Simulation summary

## Rh₃Pt on Rh(111)
RPBE with the computational hydrogen electrode results
oxygen reduction reaction (ORR) overpotential: 1.10 V

## BeRh₂O₄ (Fd3̄m, cubic)
HSE06 results
theoretical smallest direct gap: 3.12 eV

## UCoSb2 (P4/nmm)
r2SCAN results
theoretical band gap: 0.00 eV

## GaPaTe (I4/mmm)
PBEsol results
atomic volume: 24.0 Å³/atom

## BaY₄Ga₅ (Cmcm, orthorhombic)
PBE results
formation energy: -0.59 eV/atom

## IrTaO4 (P2/c)
r2SCAN results
atomic volume: 11.2 Å³/atom

## B2 rhodium aluminide (Pm3̄m, cubic)
PBEsol results
density ρ: 8.22 g/cm³
density of states at the Fermi level: 0.23 per eV per atom
experiment: density 8.1 g/cm³ (X-ray)

## PbCd₂Br₆ (R3̄m, rhombohedral)
r2SCAN+rVV10 results
formation energy: -1.02 eV/atom

## Rb2SnO3 (Cmcm)
r2SCAN results
net magnetic moment μ: 0.00 μ_B/atom

## GaP:Mg ([Mg] = 5×10¹⁶ cm⁻³, ε = +0.6%)
effective-mass theory with HSE06 parameters and dopant level results
remark: the next with an even envelope
energy difference between the ground state and the next level: 32.6 meV

## SrBe₂N₂ (I4/mcm, tetragonal)
DD-r2SCANH with spin-orbit coupling results
excess of the smallest direct bandgap over the fundamental bandgap at the DD-r2SCANH level: 0.12 eV

## YZrGe (I4/mmm, tetragonal), (001)-oriented surface
PET-MAD, on structures that it relaxed and DFT didn't results
remark: on (001), nearest to Y
NH₃ dissociation final-state energy EFS (adjacent fragments, ML potential energies and geometries): -0.92 eV